Calculated properties

compound	space group	case	functional	remark	net spin moment [μB per atom]
AlNiCoRu	-	(100)-oriented slab, about 7 Å thick, with Ir for the outermost Al	HSE12s	-	1.31
Co3Mn	I4/mmm, no. 139	(100) surface, 5.2 Å film	r2SCAN	-	2.29
RuFe2Al3	P4/mmm	(110) surface, 8.2 Å film	HISS	doubtful: the cells may be in different spin or electronic states, so their differences needn't come from the stated change	0.96
HgDy	Pm-3m, no. 221	-	MS0	-	2.34
Co3RhRu2	P3m1, no. 156	(11-20) surface, 3.9 Å film	PBEsol	-	0.97
Ta3V3Si2Ge	P-6	-	PBEsol+SOC	-	0.26
CmPd3	Pm-3m	-	HSE06	not the ground state	1.80
VF3	Pnma	-	r2SCAN	-	0.50
Cs2Rh2NiS4	-	(110) film, about 8 Å thick (on the ordered crystal's own axes), with Te for the outermost S	r2SCAN	-	0.24
HfMnF6	R-3, no. 148	(10-10) surface, 6.7 Å film	HISS	-	0.62
Ni5Fe	P4/mmm, no. 123	(110) surface, 5.2 Å film	PBEsol	-	1.07
MnCr2V	F-43m, no. 216	(110) surface, 4.0 Å film	r2SCAN+rVV10	doubtful: the run may have ended in a false, metastable or unconverged electronic or spin state	2.22